Simulation summary

compound & system & method & remark & net Sc growth per cycle at 400 °C [atoms/nm²] \\
\hline
ScI3/SiH3N(CH3)2 thermal ALD of ScSi on Sc/Si-terminated ScSi(010), cell axes ordered c < a < b & doses: 10 Pa for 2 s then 100 Pa for 10 s, with 5 s purges & a mean-field microkinetic model on optB88-vdW//rev-vdW-DF2 (worse than guessing on published processes) & this model missed its lab check; the model has no silicide that is richer in Si; no growth of ScSi, with solid SiC favoured; that may be false, as this functional puts deposition too far uphill & 0.00 \\